{"formula": "β-Si3N4", "case": "C_N–Va_N, 3-fold Si-coordinated N site (mean distance 1.73 Å) and 3-fold Si-coordinated N site (mean distance 1.74 Å), total magnetic moment 1 μB for q = -1 and 0 μB for q = -2, metastable configuration for q = -2", "xc": "HSE06", "remark": "the pair isn't bound at some charges; such energies were too low in their lab check", "vertical PL energy, conduction band electron captured by the defect at q = -1 [eV]": 0.83, "vertical optical transition energy for electron ionization at q = -2 [eV]": 2.98, "vertical emission energy for recombination of a valence band hole with the defect in charge state -2 [eV]": 2.79, "E_abs for hole photoemission to the valence band from q = -1 (vertical) [eV]": 4.94}
{"formula": "HfSiO4", "sg": "I41/amd", "case": "Sb_Hf, total magnetic moment 0 μB for q = +1 and 1 μB for q = 0", "xc": "HSE06", "remark": "one charge is never the lowest (negative U); such energies were too low in their lab check", "vertical PL energy, conduction band electron captured by the defect at q = +1 [eV]": 2.57, "vertical optical transition energy for electron ionization at q = 0 [eV]": 5.25, "vertical emission energy for recombination of a valence band hole with the defect in charge state 0 [eV]": 1.99, "E_abs for hole photoemission to the valence band from q = +1 (vertical) [eV]": 4.67}
{"formula": "monoclinic HfO2", "sg": "P21/c", "case": "Si on Hf's site next to interstitial H, net spin 1 μB at charge 0 and 0 μB at charge -1", "xc": "HSE06", "remark": "one charge is never the lowest (negative U); such energies were too low in their lab check", "vertical PL energy, conduction band electron captured by the defect at q = 0 [eV]": 0.61, "vertical optical transition energy for electron ionization at q = -1 [eV]": 5.50}
{"formula": "zinc blende ZnTe", "case": "Sn_Zn, total magnetic moment 0 μB for q = +2 and 1 μB for q = +1", "xc": "HISS", "remark": "such values missed their lab check", "vertical PL energy, conduction band electron captured by the defect at q = +2 [eV]": 1.31, "vertical optical transition energy for electron ionization at q = +1 [eV]": 2.05, "vertical emission energy for recombination of a valence band hole with the defect in charge state +1 [eV]": 0.58, "E_abs for hole photoemission to the valence band from q = +2 (vertical) [eV]": 1.32}
{"formula": "rutile GeO2", "case": "Hg_Ge, total magnetic moment 0 μB for q = +2 and 1 μB for q = +1", "xc": "HSE06", "remark": "such energies were too low in their lab check", "vertical PL energy, conduction band electron captured by the defect at q = +2 [eV]": 2.83, "E_abs for hole photoemission to the valence band from q = +2 (vertical) [eV]": 0.94}
{"formula": "4H-SiC", "sg": "P63mc", "case": "Ti_Si–Va_Si, Si(h) and Si(k) sites, total magnetization 3 μ_B (q = -1) and 2 μ_B (q = -2)", "xc": "HISS", "remark": "the same atoms are lower as another defect; the spin is unsure; such values missed their lab check", "vertical PL energy, conduction band electron captured by the defect at q = -1 [eV]": 0.76, "vertical optical transition energy for electron ionization at q = -2 [eV]": 1.60, "vertical emission energy for recombination of a valence band hole with the defect in charge state -2 [eV]": 2.08, "E_abs for hole photoemission to the valence band from q = -1 (vertical) [eV]": 2.92}
{"formula": "baddeleyite (ZrO2)", "case": "Tc_Zr, total magnetic moment 1 μB for q = +2 and 2 μB for q = +1", "xc": "HSE06", "remark": "the host also self-traps holes; such energies were too low in their lab check", "vertical emission energy for recombination of a valence band hole with the defect in charge state +1 [eV]": 0.26, "E_abs for hole photoemission to the valence band from q = +2 (vertical) [eV]": 2.23}
{"formula": "wurtzite GaN", "sg": "P63mc", "case": "Ge_Ga–Va_Ga, total magnetic moment 3 μB for q = +1 and 2 μB for q = 0", "xc": "HISS", "remark": "the spin is unsure; such values missed their lab check", "vertical PL energy, conduction band electron captured by the defect at q = +1 [eV]": 1.91, "vertical optical transition energy for electron ionization at q = 0 [eV]": 3.35, "vertical emission energy for recombination of a valence band hole with the defect in charge state 0 [eV]": 0.71, "E_abs for hole photoemission to the valence band from q = +1 (vertical) [eV]": 2.15}
{"formula": "ordered Hf0.5Zr0.5O2", "sg": "Pc", "case": "O_i, total magnetic moment 1 μB for q = -1 and 0 μB for q = -2", "xc": "HISS", "remark": "one charge is never the lowest (negative U); the host also self-traps holes; such values missed their lab check", "vertical emission energy for recombination of a valence band hole with the defect in charge state -2 [eV]": 0.55, "E_abs for hole photoemission to the valence band from q = -1 (vertical) [eV]": 4.26}
{"formula": "alpha-quartz SiO2", "sg": "P3221", "case": "F_O–Sn_Si, total magnetic moment 0 μB for q = +1 and 1 μB for q = 0, metastable configuration at q = +1", "xc": "HISS", "remark": "it has rearranged away from the named sites; such values missed their lab check", "vertical PL energy, conduction band electron captured by the defect at q = +1 [eV]": 2.08, "vertical optical transition energy for electron ionization at q = 0 [eV]": 6.50, "vertical emission energy for recombination of a valence band hole with the defect in charge state 0 [eV]": 2.47, "E_abs for hole photoemission to the valence band from q = +1 (vertical) [eV]": 6.89}
{"formula": "hexagonal La2O3", "sg": "P-3m1", "case": "Si_La, total magnetic moment 1 μB for q = 0 and 0 μB for q = -1, metastable configuration at q = 0", "xc": "r²SCAN", "remark": "one charge is never the lowest (negative U); the host also self-traps holes; such energies were too low in their lab check", "vertical emission energy for recombination of a valence band hole with the defect in charge state -1 [eV]": 1.67, "E_abs for hole photoemission to the valence band from q = 0 (vertical) [eV]": 4.15}
{"formula": "sapphire (Al2O3)", "case": "Y_Al–Va_O, total magnetic moment 0 μB for q = +2 and 1 μB for q = +1, metastable configuration at q = +2", "xc": "r²SCAN", "remark": "such energies were too low in their lab check", "vertical PL energy, conduction band electron captured by the defect at q = +2 [eV]": 3.33, "vertical optical transition energy for electron ionization at q = +1 [eV]": 6.03, "vertical emission energy for recombination of a valence band hole with the defect in charge state +1 [eV]": 1.12, "E_abs for hole photoemission to the valence band from q = +2 (vertical) [eV]": 3.82}
{"formula": "rutile TiO2", "case": "Mn_Ti, total magnetic moment 3 μB for q = 0 and 4 μB for q = -1", "xc": "HISS", "remark": "depends on the cell's size; such values missed their lab check", "vertical PL energy, conduction band electron captured by the defect at q = 0 [eV]": 1.11, "vertical optical transition energy for electron ionization at q = -1 [eV]": 3.64}
{"formula": "cubic Y2O3", "case": "F_O, total magnetic moment 0 μB for q = +1 and 1 μB for q = 0", "xc": "HSE06", "remark": "the host also self-traps holes; such energies were too low in their lab check", "vertical emission energy for recombination of a valence band hole with the defect in charge state 0 [eV]": 3.69}
{"formula": "sinoite (Si2N2O)", "case": "C_N, total magnetic moment 1 μB for q = 0 and 0 μB for q = -1", "xc": "HSE06", "remark": "such energies were too low in their lab check", "vertical PL energy, conduction band electron captured by the defect at q = 0 [eV]": 2.96, "vertical optical transition energy for electron ionization at q = -1 [eV]": 4.89, "vertical emission energy for recombination of a valence band hole with the defect in charge state -1 [eV]": 1.70, "E_abs for hole photoemission to the valence band from q = 0 (vertical) [eV]": 3.64}
{"formula": "diamond cubic Si", "sg": "Fd-3m", "case": "Au_Si–Mn_i, total magnetic moment 4 μB for q = 0 and 5 μB for q = -1", "xc": "r²SCAN", "remark": "such energies were too low in their lab check", "vertical PL energy, conduction band electron captured by the defect at q = 0 [eV]": 0.05, "vertical optical transition energy for electron ionization at q = -1 [eV]": 0.18, "vertical emission energy for recombination of a valence band hole with the defect in charge state -1 [eV]": 0.59, "E_abs for hole photoemission to the valence band from q = 0 (vertical) [eV]": 0.72}